DFT results

r2SCAN predicts that Sn2SrBaTe4 in P2/m has a theoretical Eg of 1.46 eV. PBEsol predicts that In4Ni in Pm-3m has a lowest optical-branch frequency at the BZ center (negative for an imaginary mode) of 33.94 cm-1. M11 predicts that TaLaCa2O6 in R-3 has a theoretical direct gap Eg,dir of 10.72 eV. GFN1-xTB (tight binding) predicts that Ga3In2As5 in Imm2 has a cell volume per atom of 24.6 Å³/atom. LDA gives AlMoTaTi in F-43m (remark: without LO-TO splitting) a highest phonon wavenumber at q = 0 (without LO–TO splitting) of 332 cm-1. r2SCAN gives Ba2Au in I4/mmm a mass density of 6.229 g/cm3, an average nearest-neighbor distance of 3.429 angstrom, a unit-cell parameter a of 4.061 angstrom, a cell length c of 15.24 angstrom and a ⟨dNN⟩ (Au site, 8-fold coordination) of 3.429 angstrom. r2SCAN predicts that Al2ZnPtSr in I4mm has a unit-cell parameter a of 4.281 angstrom, a cell length c of 11.06 angstrom, a mass density of 6.587 g/cm3 and an average nearest-neighbor distance of 2.678 angstrom. MACE-MPA-0 (machine-learned potential) predicts that CaAuZn2Sn in I4mm has an incompressibility of 53 GPa. LDA predicts that AgCu in Pmmn (remark: without LO-TO splitting) has a highest phonon wavenumber at q = 0 (without LO–TO splitting) of 221 cm-1. HISS predicts that CrNbC2 in P4/mmm has a theoretical Eg of 0.00 eV. revTPSS gives Pd3Zn in Pm-3m a cell volume per atom of 14.2 Å³/atom. vdW-DF-cx predicts that WCu5 in R32 (on the lattice of WPt5) has a total magnetic moment per atom of 0.00 μ_B/atom. r2SCAN gives IrY2Si in Amm2 (ε_[001] = +2%, uniaxial) a cell volume per atom of 22.1 Å³/atom. PBEsol predicts that Ni2PtW in I-4m2 has a lowest optical-branch frequency at the BZ center (negative for an imaginary mode) of 144.5 cm-1, a phonon-induced electrical resistivity parallel to the basal plane at room temperature of 19.48 micro-ohm cm, a phonon contribution to the c-axis resistivity at room temperature of 57.42 micro-ohm cm, a dimensionless electron–phonon coupling λel-ph of 0.407 and a mean free path of electrons at room temperature of 5.479 nm. PBEsol gives In2Sc2GaN5 in C2/m a cell volume per atom of 11.4 Å³/atom. rev-vdW-DF2 gives GaIn2N2As in P3m1 (+3% [1-100]/[11-20] shear strain) a near-Fermi-level density of states (DOS, window half-width ≈ 0.2 eV) of 0.106 states/eV per atom, an energy relative to the unstrained structure of 2.502 meV atom⁻¹ and a tangential stress of 1.361 GPa.